Simulation summary

Calculations on LiGaMn2O6 [R3] (spins antiparallel between neighbouring (0001) planes) with WC yield a largest spin moment on one atom of 2.494 μB.